* Cu₂AuAg₇Mn (No. 8): MACE-MPA-0 (machine-learned potential) atomic volume 16.8 Å³/atom